Computed values

When V_O with added F near the a-La2O3/a-SiO2 interface (1.8 Å into the amorphous La2O3 from interface 1) is calculated with TASK (remark: one site in one model; a metastable level in HSE06; includes a wider rearrangement of the stack; involves a charge at which the stack's own anions bond to each other; an unsure charge correction; the same calculation in HSE06 missed its lab check), the (+3/+2) charge transition level above the VBM of amorphous La2O3 is 1.13 eV.